Computed values

Q: What does HSE06-D3(BJ)//r2SCAN+rVV10 give for the reaction Pb* + 2 F* + 2 SiBr4(g) → Pb vacancy + PbBr2(g) + 2 SiFBr3(g) at a top Pb atom (originally bonded to 7 F) on β-PbF2(111) (1.35 nm² cell) (remark: r2SCAN+rVV10 missed its lab check on which materials etch; may include a rearrangement of the surface; the vacancy's form may be peculiar to r2SCAN+rVV10)?
A: The overall reaction energy, normalised to the number of atoms removed is 0.95 eV.

Task: estimate the RPBE + transition-state theory with a kT/h prefactor result for a N3≡Ga• dangling bond near the Al$_{2}$O$_{3}$/Al$_{0.25}$Ga$_{0.75}$N(0001) interface (0.9 Å into the Al0.25Ga0.75N from interface 1, the Ga face, (0001), of Al0.25Ga0.75N against Al2O3, total charge 0, reaction: Ga-H → bare Ga + H on a nearby anion) (remark: one path at one site in one model; not checked against measurements).
Answer: decadic logarithm of the forward rate constant in 1/s, corrected for zero-point energy, at 125 °C -15.2, decadic logarithm of the forward rate constant in 1/s, corrected for zero-point energy, at 400 °C -3.5, log10 k_−1 (k_−1 in s⁻¹, reverse step, ZPE-corrected) at 125 °C 5.8 and log10 k_−1 (k_−1 in s⁻¹, reverse step, ZPE-corrected) at 400 °C 9.0

Task: estimate the rev-vdW-DF2 result for the reaction SiH4* + Cl* → SiH3* + HCl* on Mo(321) precovered with 7.2 Cl per nm² (1.11 nm² cell) (remark: this method missed its lab check on clean surfaces' barriers; the barrier may be far too high, as the path may not begin at the reactant's lowest pose; the layer rearranges into a higher form than its reference, and a lower one may exist; the path's real top is probably higher; a lower path, on which other bonds change too, may exist; only an estimate, as no saddle converged).
Answer: E$_{a}$ of the reverse step, with the products adsorbed apart as the reference 2.48 eV

Q: What does HSE06 on r2SCAN+rVV10 geometries give for a bilayer of MoSiGeN4 (N-Si-N-Mo-N-Ge-N from the bottom) in AbBcBbA BaAcAaB stacking (sites lettered from the bottom, anions in capitals) (remark: not checked against measurements)?
A: The vacuum-aligned VBM at Γ (upper-side vacuum) is -6.177 eV, the layer-resolved VBM weight (layer 1, numbered bottom to top) is 1 %, the layer-resolved VBM weight (layer 2, numbered bottom to top) is 99 %, the conduction band edge at K with respect to the vacuum level above the slab is -4.898 eV, the projected weight of the lowest-energy conduction band state on layer 1 from the bottom is 100 % and the projected weight of the lowest-energy conduction band state on layer 2 from the bottom is 0.00 %.

Task: estimate the RPBE//r2SCAN+rVV10 result for the etch step *Al + *OH + HI(g) → *Al-I + H2O(g) (HI turning OH into H2O) on hydroxylated α-Al2O3(1-102), with 4.1 terminal OH and 4.1 bridging OH per nm² (1.22 nm² cell) (remark: not checked against measurements; a better way to the gas may need less; no saddle was found).
Answer: overall activation energy (maximum energy rise from any state to any later state, desorption included) 0.82 eV

Q: What does RPBE//rev-vdW-DF2 give for cyclo[CH(SiI$_{2}$)CHCHCHCH] adsorbed on Mo/Si-terminated tetragonal MoSi$_{2}$(110) (remark: the same calculation in rev-vdW-DF2 missed its lab check; some starts fell apart, so it may be short-lived)?
A: The ΔE$_{f}$ [HI(g)/SiH$_{4}$(g)/CH$_{4}$(g)/H$_{2}$(g) reference] is 4.07 eV.

Task: estimate the r²SCAN result for BAs [F-43m] (in compression along [110], other stresses relaxed).
Answer: lowest phonon frequency at 18% compressive strain (small-supercell wavevectors, translational modes excluded, negative if imaginary) 3.84 THz

Q: What does rev-vdW-DF2//r2SCAN+rVV10 give for the reaction O-H* + InMe3 → O-InMe2* + CH4 (first ligand exchange) on α-quartz SiO$_{2}$(0001) with 9.7 geminal silanol groups per nm² (slab model with a 1.44 nm² lateral cell) (remark: r2SCAN+rVV10 missed its lab check on barriers)?
A: The activation energy with respect to the adsorbed reactant is 0.46 eV, the energy of the transition state above the separated reactants is -0.10 eV, the E$_{a}$,rev (from adsorbed products) is 1.91 eV and the overall activation energy, largest rise from any state to a later one, with desorption included is 0.46 eV.

Task: estimate the HSE06 result for a C–Nb defect pair (C$_{\mathrm{O}}$–Nb$_{\mathrm{Zr}}$) in monoclinic ZrO$_{2}$ (charge 0, spin 1/2, on the O site with 4 Zr at a mean 2.21 Å, about C1 symmetry, nucleus: Zr with 6 O at 2.04 to 2.29 Å and 1 C at 2.38 Å, 2.38 Å from the atom with the most spin) (remark: this charge is never the stable one).
Answer: net unpaired spin inside the atomic Voronoi polyhedron 0.072 electrons, s-projected spin magnetization within the atom's PAW sphere 0.011 electrons, site-projected net spin of p character (PAW sphere) 0.007 electrons, d-projected spin magnetization within the atom's PAW sphere 0.040 electrons and atomic f spin population ρ$_{f}$ (PAW sphere) 0.001 electrons

Q: What does r2SCAN+rVV10 give for H-terminated Ge(111) (one H per top Ge atom) with 0.8 H per nm² replaced by Cl (periodic surface cell, 1.25 nm² in area)?
A: The Bader charge state (average net charge) of newly added Cl attached to 1 Ge is -0.58 e and the average Cl-Ge distance for added Cl with 1 bonded Ge neighbors is 2.201 Å.

Q: What does RPBE ΔSCF on r2SCAN+rVV10 geometries give for a surface Ta atom (bonded to 10 Ta, and to Ge of the adsorbate; level with the adsorbate-free surface's top heavy atom) beside reacted GeH4 (split into GeH (on Ta) and 3 × H (on Ta)) on bare Ta(110) slab (coverage 0.81 × 10¹⁴ cm⁻²) (remark: its lab check passed, but had no case like this; other products may be lower)?
A: The Ta 4f7/2 BE (vs. E$_{F}$, one-point calibration to experiment) is 21.75 eV and the Ta 4f7/2 binding energy shift relative to the substrate peak is 0.19 eV.

Task: estimate the LDA on r2SCAN+rVV10 geometries result for an MFM capacitor at V = 0 (film: Pca21 Hf$_{0.5}$Zr$_{0.5}$O$_{2}$ (001), both electrodes: Mo (110)) (8 cation planes thick, ordered alloy, bcc Mo strained to fit the film, abrupt single-domain model, polarization counted from cubic fluorite, with Zr in place of all the outermost cations at its top interface, at the top electrode) (remark: the same calculation in r2SCAN+rVV10 missed its lab check; includes any change in the interface's bonding).
Answer: ferroelectric modulation of the electron barrier height (polarisation away from minus towards the electrode) -0.35 eV

Task: estimate the binary-encounter-Bethe (BEB) theory on G0W0 levels//ωB97X-D3(BJ) result for gaseous MnOBr (name: bromooxomanganese) (remark: not checked against measurements; spin-contaminated).
Answer: total electron-impact ionization cross section at 100 eV 9.00 Å², total electron-impact ionization cross section at 200 eV 7.43 Å², total electron-impact ionization cross section at 500 eV 4.58 Å² and total electron-impact ionization cross section at 1000 eV 2.84 Å²

Task: estimate the ωB97X-D3(BJ) result for gaseous Sc(NHMe)3 (name: tris(methylamido)scandium).
Answer: centre-to-ligand Sc–N distance 1.999 Å, smallest N–Sc–N valence angle 119 degrees and widest N–Sc–N angle 123 degrees

Q: What does r²SCAN give for vacancy-assisted Rh migration in ZrC [Fm-3m, no. 225] (C-site species + V_C pair, chemical-potential range cut off by elemental precipitation or spontaneous vacancies, stability against other compounds not imposed) (remark: this method missed its lab check; diffusion in real samples may be far faster)?
A: The activation energy of diffusion with equilibrium vacancies, Zr-rich is 2.48 eV and the activation energy of diffusion with equilibrium vacancies, C-rich is 3.62 eV.

Q: What does r2SCAN on r2SCAN+rVV10 geometries give for an isolated slab with 5 metal-atom layers built from bulk P21/c HfO$_{2}$ in the (-111) orientation (1 HF adsorbed on each surface per 44 Å² cell) (remark: not checked against measurements; sensitive to the arrangement of H)?
A: The magnitude of the vacuum-level step across the film is 0.00 eV.